According to GGA-PBEsol, orthorhombic GaVO₃ [Cmcm, no. 63] (remark: not the ground state) has a ΔHf of -1.98 eV atom⁻¹.